monoclinic NaBi5Ta4O18 (Cm, monoclinic)
functional: G0W0@r2SCAN (with r2SCAN's spin-orbit coupling added)
calculated minimum direct band gap (G0W0+SOC): 4.47 eV
calculated E_g,dir − E_g (G0W0+SOC): 0.18 eV

tetragonal AgIn3P2Se2 (P-4m2, tetragonal)
functional: G0W0@r2SCAN (with r2SCAN's spin-orbit coupling added)
calculated minimum direct band gap (G0W0+SOC): 0.84 eV
calculated E_g,dir − E_g (G0W0+SOC): 0.00 eV

Ca2HfO4 (Pbam)
functional: G0W0@r2SCAN (with r2SCAN's spin-orbit coupling added)
calculated minimum direct band gap (G0W0+SOC): 6.27 eV
calculated E_g,dir − E_g (G0W0+SOC): 0.00 eV

monoclinic KLa2NbO6 (C2/m, monoclinic)
functional: G0W0@r2SCAN (with r2SCAN's spin-orbit coupling added)
calculated minimum direct band gap (G0W0+SOC): 5.75 eV
calculated E_g,dir − E_g (G0W0+SOC): 0.02 eV

monoclinic AgZnGaTe3 (Cm, monoclinic)
functional: G0W0@r2SCAN (with r2SCAN's spin-orbit coupling added)
calculated minimum direct band gap (G0W0+SOC): 1.00 eV
calculated E_g,dir − E_g (G0W0+SOC): 0.00 eV

Ruddlesden-Popper Ba2ZrO4 (I4/mmm)
functional: G0W0@r2SCAN (with r2SCAN's spin-orbit coupling added)
calculated minimum direct band gap (G0W0+SOC): 5.38 eV
calculated E_g,dir − E_g (G0W0+SOC): 0.17 eV

tetragonal Ag2InBSe4 (I-4, tetragonal)
functional: G0W0@r2SCAN (with r2SCAN's spin-orbit coupling added)
calculated minimum direct band gap (G0W0+SOC): 1.64 eV
calculated E_g,dir − E_g (G0W0+SOC): 0.08 eV

orthorhombic ZnSnAsP (I212121, orthorhombic)
functional: G0W0@r2SCAN (with r2SCAN's spin-orbit coupling added)
calculated minimum direct band gap (G0W0+SOC): 1.15 eV
calculated E_g,dir − E_g (G0W0+SOC): 0.00 eV

orthorhombic TlScO2 (Pmmn, orthorhombic)
functional: G0W0@r2SCAN (with r2SCAN's spin-orbit coupling added)
calculated minimum direct band gap (G0W0+SOC): 1.24 eV
calculated E_g,dir − E_g (G0W0+SOC): 0.01 eV

TlLaTiO4 (P4/nmm)
functional: G0W0@r2SCAN (with r2SCAN's spin-orbit coupling added)
calculated minimum direct band gap (G0W0+SOC): 3.79 eV
calculated E_g,dir − E_g (G0W0+SOC): 0.00 eV

Al2SbAs (P-4m2)
functional: G0W0@r2SCAN (with r2SCAN's spin-orbit coupling added)
calculated minimum direct band gap (G0W0+SOC): 1.45 eV
calculated E_g,dir − E_g (G0W0+SOC): 0.00 eV

monoclinic Ga3AlN4 (Pm, monoclinic)
functional: G0W0@r2SCAN (with r2SCAN's spin-orbit coupling added)
calculated minimum direct band gap (G0W0+SOC): 4.13 eV
calculated E_g,dir − E_g (G0W0+SOC): 0.00 eV

zinc blende gallium mononitride
functional: G0W0@r2SCAN (with r2SCAN's spin-orbit coupling added)
calculated minimum direct band gap (G0W0+SOC): 3.37 eV
calculated E_g,dir − E_g (G0W0+SOC): 0.00 eV

rhombohedral CdZnSeS (R3m, rhombohedral)
functional: G0W0@r2SCAN (with r2SCAN's spin-orbit coupling added)
calculated minimum direct band gap (G0W0+SOC): 1.85 eV
calculated E_g,dir − E_g (G0W0+SOC): 0.00 eV

monoclinic K2TeSe3 (P21/c, monoclinic)
functional: G0W0@r2SCAN (with r2SCAN's spin-orbit coupling added)
calculated minimum direct band gap (G0W0+SOC): 3.37 eV
calculated E_g,dir − E_g (G0W0+SOC): 0.07 eV

Li3LaAs2 (P-3m1)
functional: G0W0@r2SCAN (with r2SCAN's spin-orbit coupling added)
calculated minimum direct band gap (G0W0+SOC): 1.43 eV
calculated E_g,dir − E_g (G0W0+SOC): 0.61 eV

orthorhombic BaSiN2 (Cmce, orthorhombic)
functional: G0W0@r2SCAN (with r2SCAN's spin-orbit coupling added)
calculated minimum direct band gap (G0W0+SOC): 4.78 eV
calculated E_g,dir − E_g (G0W0+SOC): 0.14 eV

YTa3O9 (P21/m)
functional: G0W0@r2SCAN (with r2SCAN's spin-orbit coupling added)
calculated minimum direct band gap (G0W0+SOC): 5.33 eV
calculated E_g,dir − E_g (G0W0+SOC): 0.12 eV

tetragonal silver orthosilicate (P42/n, tetragonal)
functional: G0W0@r2SCAN (with r2SCAN's spin-orbit coupling added)
calculated minimum direct band gap (G0W0+SOC): 2.56 eV
calculated E_g,dir − E_g (G0W0+SOC): 0.55 eV

hexagonal Ba3Ti3O6(BO3)2 (P-62m, hexagonal)
functional: G0W0@r2SCAN (with r2SCAN's spin-orbit coupling added)
calculated minimum direct band gap (G0W0+SOC): 4.68 eV
calculated E_g,dir − E_g (G0W0+SOC): 0.56 eV

cubic barium zirconium oxide
functional: G0W0@r2SCAN (with r2SCAN's spin-orbit coupling added)
calculated minimum direct band gap (G0W0+SOC): 5.42 eV
calculated E_g,dir − E_g (G0W0+SOC): 0.27 eV

orthorhombic barium perchlorate (Fddd, orthorhombic)
functional: G0W0@r2SCAN (with r2SCAN's spin-orbit coupling added)
calculated minimum direct band gap (G0W0+SOC): 10.00 eV
calculated E_g,dir − E_g (G0W0+SOC): 0.00 eV

monoclinic gallium sesquioxide
functional: G0W0@r2SCAN (with r2SCAN's spin-orbit coupling added)
calculated minimum direct band gap (G0W0+SOC): 4.94 eV
calculated E_g,dir − E_g (G0W0+SOC): 0.09 eV

BiRhTe (P213)
functional: G0W0@r2SCAN (with r2SCAN's spin-orbit coupling added)
calculated minimum direct band gap (G0W0+SOC): 0.82 eV
calculated E_g,dir − E_g (G0W0+SOC): 0.25 eV